Calculated properties

Calculations on Al4 Cu3 Ru1 (P4/mmm) with r²SCAN yield a theoretical bandgap energy of 0.00 eV.
With AM05, we obtain for Cs2NaInI4 (P2/m) a theoretical bandgap energy of 2.75 eV.
Calculations on AgCuGa2Te3S (Cm) (+3% biaxial strain in the (001) plane, other dimensions held) with HSE06 yield a theoretical bandgap energy of 0.39 eV.
With LDA, we obtain for Al3 In1 P4 (Amm2) (at 6 GPa) a theoretical bandgap energy of 1.09 eV.
Calculations on Ni1 Y2 Zn1 (Amm2) with HSE06 yield a theoretical bandgap energy of 0.00 eV.
With PBEsol, we obtain for Cd3 Mg1 Se4 (P-43m) a theoretical bandgap energy of 0.98 eV.
Calculations on Nb5Fe (P4/mmm) (-0.8% biaxial strain in the (001) plane) with HSE06 yield a theoretical bandgap energy of 0.00 eV.
Calculations on La3 S3 Sc2 Se3 Y1 (Cm) (on the lattice of La3YLu2Se3S3) with HSE06 yield a theoretical bandgap energy of 0.00 eV.
Calculations on Ge1 Mg6 O8 (Fm-3m) with r²SCAN0 yield a theoretical bandgap energy of 7.38 eV.
Calculations on Bi1 Br1 S1 (P21/m) with DD-r²SCANH+SOC yield a theoretical bandgap energy of 1.96 eV. Experiment gives Bi1 Br1 S1 (SbSI type, Pnma) a band gap of 1.88 eV.
Calculations on Hg1 Mg2 Te5 Zn2 (R3m) (+2.25% shear strain between [0001] and [11-20]) with HSE06 yield a theoretical bandgap energy of 1.43 eV.
Calculations on Ge1 O2 (Ima2) (+2% uniaxial strain along [100]) with HSE06 yield a theoretical bandgap energy of 5.60 eV. In experiments on unstrained Ge1 O2 (rutile, P42/mnm), the optical gap is 5.35 eV (direct-allowed transition).